Compound	Space group	Method	Result	experimental value
Au5Sn	R32	DFT (PBE)	calculated density 16.14 g/cc; E_hull (compound itself excluded from the hull) 16 meV per atom; E_coh 3.11 eV atom⁻¹; N(EF) 0.30 per eV per atom	density = 17.08 g/cm³ (ζ', hcp)
BaAsSe₃	P2₁/c	r2SCAN+rVV10	calculated density 4.96 g/cc; E_hull (compound itself excluded from the hull) 11 meV per atom; E_coh 3.77 eV atom⁻¹	-
HfIr₃B₄	P6₃/m	DFT (PBEsol)	calculated density 15.42 g/cc; N(EF) 0.32 per eV per atom	-
KIr₂Sb₂	I4/mmm	DFT (r2SCAN)	calculated density 8.74 g/cc; E_hull (compound itself excluded from the hull) 5 meV per atom; E_coh 4.40 eV atom⁻¹; N(EF) 0.32 per eV per atom	-
Ti(SO₃)(SO₄)	R3	DFT (r2SCAN)	calculated density 2.61 g/cc; E_coh 4.92 eV atom⁻¹	-
CaYPd₆	P4/mmm	DFT (r2SCAN)	calculated density 9.29 g/cc; E_hull (compound itself excluded from the hull) 26 meV per atom; E_coh 4.55 eV atom⁻¹; N(EF) 0.55 per eV per atom	-
calcite-type ScBO₃	R3̄c	BEEF-vdW	calculated density 3.34 g/cc	density = 3.47 g/cm³ (calcite, X-ray)
spinel MgSc2Se4	Fd-3m	r2SCAN+rVV10	calculated density 4.14 g/cc; E_hull (compound itself excluded from the hull) 1 meV per atom; E_coh 4.84 eV atom⁻¹	-
Hf₂BBi₂	P3̄m1	DFT (r2SCAN)	calculated density 10.94 g/cc; E_hull (compound itself excluded from the hull) 9 meV per atom; E_coh 5.16 eV atom⁻¹; N(EF) 0.27 per eV per atom	-
TlZrTe2	R3m	r2SCAN+rVV10	calculated density 7.58 g/cc; E_hull (compound itself excluded from the hull) 6 meV per atom; E_coh 4.14 eV atom⁻¹; N(EF) 0.65 per eV per atom	-
Hf₂Hg₂O	P3̄m1	DFT (r2SCAN)	calculated density 14.52 g/cc; E_hull (compound itself excluded from the hull) 252 meV per atom; E_coh 4.29 eV atom⁻¹; N(EF) 0.45 per eV per atom	-
Li₃Ca₃LaN₄	Pm	DFT (r2SCAN)	calculated density 3.19 g/cc; E_hull (compound itself excluded from the hull) 77 meV per atom; E_coh 3.93 eV atom⁻¹	-
ScCu₂Si₂	I4/mmm	BEEF-vdW	calculated density 5.11 g/cc; N(EF) 0.22 per eV per atom	-
Ba₂IrGa	Pmmn	DFT (r2SCAN)	calculated density 6.95 g/cc; E_coh 3.93 eV atom⁻¹; N(EF) 0.451 per eV per atom	-
Y₃Zr₇Si₆	Pm	DFT (r2SCAN)	calculated density 5.39 g/cc; E_coh 5.82 eV atom⁻¹; N(EF) 0.579 per eV per atom	-
NaBaMgCu	P4/nmm	DFT (PBEsol)	calculated density 3.42 g/cc; N(EF) 0.49 per eV per atom	-
FeAl₆	Cmcm	DFT (r2SCAN)	calculated density 3.52 g/cc; E_hull (compound itself excluded from the hull) 1 meV per atom; E_coh 3.87 eV atom⁻¹; N(EF) 0.33 per eV per atom	density = 3.45 g/cm³ (orthorhombic)
Ca₃InP₃	Pnma	DFT (r2SCAN)	calculated density 3.22 g/cc; E_hull (compound itself excluded from the hull) -15 meV per atom; E_coh 3.85 eV atom⁻¹	density = 3.25 g/cm³ (orthorhombic, X-ray density)
TlMgCl₃	P6₃/mmc	r2SCAN+rVV10	calculated density 4.48 g/cc; E_hull (compound itself excluded from the hull) 26 meV per atom; E_coh 3.45 eV atom⁻¹	-
rock-salt CsCl	-	r2SCAN+rVV10	calculated density 3.37 g/cc; E_hull (compound itself excluded from the hull) 39 meV per atom; E_coh 3.35 eV atom⁻¹	density = 3.23 g/cm³ (halite type, high-temperature phase); CsCl (Pm-3m): cohesive energy = 648 kJ/mol (heats of formation)
IrSi	P6₃/mmc	DFT (PBE)	calculated density 12.00 g/cc; E_hull (compound itself excluded from the hull) 150 meV per atom; E_coh 6.48 eV atom⁻¹; N(EF) 0.36 per eV per atom	IrSi (Pnma): density = 13.065 g/cm³ (X-ray)
Ni₂RuZnGa₂	Cmmm	DFT (r2SCAN)	calculated density 9.41 g/cc; E_coh 4.12 eV atom⁻¹; N(EF) 0.29 per eV per atom	-
MgMo₄B₄	P4̄m2	r2SCAN+rVV10	calculated density 7.39 g/cc; E_hull (compound itself excluded from the hull) 25 meV per atom; E_coh 6.12 eV atom⁻¹; N(EF) 0.30 per eV per atom	-
NiRhGaGe	R3	DFT (r2SCAN)	calculated density 9.45 g/cc; E_coh 4.66 eV atom⁻¹; N(EF) 0.218 per eV per atom	-
BaIn2O4	P2/c	DFT (r2SCAN)	calculated density 6.17 g/cc; E_hull (compound itself excluded from the hull) 24 meV per atom; E_coh 4.75 eV atom⁻¹	-
Sr₂SiSe₄	P2₁/m	r2SCAN+rVV10	calculated density 4.48 g/cc; E_hull (compound itself excluded from the hull) -35 meV per atom; E_coh 4.40 eV atom⁻¹	-
AuCu3-type UIr₃	-	DFT (r2SCAN)	calculated density 20.68 g/cc; E_hull (compound itself excluded from the hull) -110 meV per atom; E_coh 7.38 eV atom⁻¹; N(EF) 0.97 per eV per atom	-
NiThN₂	P4/mmm	DFT (r2SCAN)	calculated density 10.46 g/cc; E_hull (compound itself excluded from the hull) 17 meV per atom; E_coh 6.11 eV atom⁻¹; N(EF) 0.31 per eV per atom	-
rhombohedral CsGeCl₃	-	r2SCAN+rVV10	calculated density 3.37 g/cc; E_hull (compound itself excluded from the hull) -16 meV per atom; E_coh 3.35 eV atom⁻¹	CsGeCl3 (hexagonal): density = 3.15 g/cm³ (298 K)
seligmannite (PbCuAsS₃)	-	r2SCAN+rVV10	calculated density 5.46 g/cc; E_hull (compound itself excluded from the hull) 11 meV per atom; E_coh 3.65 eV atom⁻¹	density = 5.41 g/cm³ (seligmannite, calculated from cell, X-ray cell)
Pt₂RhGa	P4/nmm	DFT (PBE)	calculated density 15.62 g/cc; E_hull (compound itself excluded from the hull) 104 meV per atom; E_coh 5.16 eV atom⁻¹; N(EF) 0.95 per eV per atom	-
RbTa(BO₃)₂	R3̄m	DFT (r2SCAN)	calculated density 4.85 g/cc; E_hull (compound itself excluded from the hull) 11 meV per atom; E_coh 6.58 eV atom⁻¹	-